Calculated properties

1. Zr2Si (space group I4/mcm), rearranged defect that began as C on Zr's site: RPBE (remark: not checked against measurements; a host atom left its site as it relaxed) formation energy relative to that of C's most stable site (extreme Zr-rich limit, where a native defect costs no energy) 5.38 eV, formation energy relative to that of C's most stable site (extreme Si-rich limit, where a native defect costs no energy) 2.19 eV, formation energy relative to that of C's most stable site (chemical potentials midway between their two extremes) 3.11 eV
2. Al8Mo3 (space group C2/m), interstitial C next to a vacancy of Al, vacancy on the 4i Al site whose nearest neighbor is Mo at 2.55 Å, cell with β = 101°: r²SCAN (remark: not checked against measurements) formation energy relative to that of C's most stable site (extreme Al-rich limit, where a native defect costs no energy) 1.17 eV, formation energy relative to that of C's most stable site (extreme Mo-rich limit, where a native defect costs no energy) 0.13 eV, formation energy relative to that of C's most stable site (chemical potentials midway between their two extremes) 0.65 eV